Within r²SCAN+rVV10, a free-standing (001) film of 6 cation layers cut from polar orthorhombic (Pca21) HfO2 (polar axis c, with 3 H2O taken up on each face and 1 × (H⁺ taken off on the positive face and H⁺ added on the negative face) per 26 Å² cell) (remark: not checked against measurements) is found to have an average cation Bader charge in cation layer 1 (counted from the positive polar surface) of 2.66 e, an average cation Bader charge in cation layer 2 (counted from the positive polar surface) of 2.66 e, an average cation Bader charge in cation layer 3 (counted from the positive polar surface) of 2.66 e, an average cation Bader charge in cation layer 4 (counted from the positive polar surface) of 2.66 e, an average cation Bader charge in cation layer 5 (counted from the positive polar surface) of 2.66 e and an average cation Bader charge in cation layer 6 (counted from the positive polar surface) of 2.67 e.

a freestanding ZrO2 membrane with (001) faces and 4 cation layers, derived from the polar oIII polymorph (Pca2_1) (c as polar axis, F⁻ bound to the positive polar surface and F on O sites of the negative one, areal density 1 per 27 Å² each) was studied in r²SCAN+rVV10 (remark: not checked against measurements), where its average cation Bader charge in cation layer 1 (counted from the positive polar surface) equals 2.65 e, its average cation Bader charge in cation layer 2 (counted from the positive polar surface) equals 2.68 e, its average cation Bader charge in cation layer 3 (counted from the positive polar surface) equals 2.68 e and its average cation Bader charge in cation layer 4 (counted from the positive polar surface) equals 2.65 e.

an unsupported 5-cation-layer Hf0.5Zr0.5O2 (-111) slab cleaved from the monoclinic P21/c phase (alternating Hf/Zr planes, under +1.5% in-plane biaxial strain, no adsorbates) was studied in r²SCAN+rVV10 (remark: not checked against measurements), where its average cation Bader charge in cation layer 1 from the surface (averaged over both surfaces) equals 2.64 e, its average cation Bader charge in cation layer 2 from the surface (averaged over both surfaces) equals 2.67 e and its average cation Bader charge in cation layer 3 from the surface (averaged over both surfaces) equals 2.67 e.

Within r²SCAN+rVV10, a free-standing brookite TiO2 nanosheet with (001) faces and 6 cation layers (indices based on a 9.2 × 5.4 × 5.1 Å unit cell, F substituted for 1 O per 50 Å² on each face, 2 F per O removed) (remark: not checked against measurements) is found to have an average cation Bader charge in cation layer 1 from the surface (averaged over both surfaces) of 2.31 e, an average cation Bader charge in cation layer 2 from the surface (averaged over both surfaces) of 2.34 e and an average cation Bader charge in cation layer 3 from the surface (averaged over both surfaces) of 2.35 e.

Within r²SCAN+rVV10, a freestanding GaN thin film with (0001) orientation and 3 cation layers derived from the wurtzite structure (P63mc) (2×2 cell, with 1 × (N³⁻ added on the positive face and N³⁻ taken off on the negative face) per 35 Å² cell) (remark: not checked against measurements) is found to have an average cation Bader charge in cation layer 1 (counted from the positive polar surface) of 1.54 e, an average cation Bader charge in cation layer 2 (counted from the positive polar surface) of 1.61 e and an average cation Bader charge in cation layer 3 (counted from the positive polar surface) of 1.47 e.

a free-standing (-201) film of 6 cation layers cut from β (C2/m) Ga2O3 (indexed on a 12.2 × 3.0 × 5.8 Å cell, 2×1 cell, with 6 H2O taken up on each face per 45 Å² cell) was studied in r²SCAN+rVV10 (remark: not checked against measurements), where its average cation Bader charge in cation layer 1 from the surface (averaged over both surfaces) equals 1.95 e, its average cation Bader charge in cation layer 2 from the surface (averaged over both surfaces) equals 1.96 e and its average cation Bader charge in cation layer 3 from the surface (averaged over both surfaces) equals 1.95 e.